Simulation summary

Q: What does PBE0@PBE give for Ge2 N4 Sn1 (#11) (biaxial ε$_{∥}$ = -1%, (100) plane)?
A: The computed smallest direct gap is 3.306 eV.